Computed values

formula	system	theory	remark	log10 of the forward rate constant in s⁻¹ (200 °C)	log10 of the forward rate constant in s⁻¹ (300 °C)	log10 of the forward rate constant in s⁻¹ (400 °C)	log10 of the reaction probability per collision from the gas (300 °C, if the layer doesn't block it)
reaction Ru(C2H5)Cp(CO)2* → Ru(cyclo[CCHCHCHCH])(C2H5)(CO)2* + H* on Ru(10-15) precovered with 1.8 (Cp) per nm²	periodic surface cell of 1.69 square nanometres	harmonic transition-state theory on rev-vdW-DF2	this method missed its lab check on clean surfaces' barriers; may be too fast, as any rise to the separated fragments isn't counted	10.8	10.9	11.0	0.0